Calculated properties

Q: What does r2SCAN give for La3SnO (Pm-3m)?
A: The volume is 25.8 Å3/atom.